DFT results

* an isolated pair of neutral K and Hf atoms, lowest electronic state found, head-on collision, by centre-of-mass energy: scalar-relativistic r2SCAN (remark: not checked against measurements; lacks spin-orbit coupling, which matters here) distance of closest approach (at 1 eV) 2.313 Å, distance of closest approach (at 3 eV) 2.022 Å, distance of closest approach (at 10 eV) 1.692 Å, distance of closest approach (at 30 eV) 1.398 Å, distance of closest approach (at 100 eV) 1.085 Å
* otherwise clean GaAs(110) surface, reaction H* + H* → H2(g) (recombinative desorption) at two bonded surface atoms (Ga-H and As-H), 1.35 nm² cell: r2SCAN+rVV10 H-H distance at the transition state (a bond that the reaction forms) 1.17 Å, Ga-H distance at the transition state (a bond that the reaction breaks) 1.67 Å, As-H distance at the transition state (a bond that the reaction breaks) 1.82 Å, lower bound on the transition state's imaginary frequency 1093 cm-1
* additional F adatom on Ir(211) already carrying 5.5 F atoms/nm², 1.09 nm² cell: r2SCAN+rVV10//rev-vdW-DF2 (remark: the same calculation in rev-vdW-DF2 missed its lab check on clean surfaces) adsorption energy (negative if bound) -3.30 eV, change in adsorption energy from the clean surface (positive if weaker) 0.89 eV
* surface-hydroxylated (0001) α-Al₂O₃ (areal density of bridging OH = 15.3 nm⁻²), Cl atom (in BCl; bonded to B) of the adsorbed product of the step O-H* + O-BCl2* → (O)2BCl* + HCl (earlier: BCl3 binds at O-H and loses Cl as HCl), coverage 0.73 per nm²: PBEsol ΔSCF on r2SCAN+rVV10 geometries (remark: its lab check passed, but had no case like this; the product may have lower forms) core-level Cl 2p3/2 binding energy (from the vacuum level of the adsorbate-free surface, calibrated to one measured line) 204.03 eV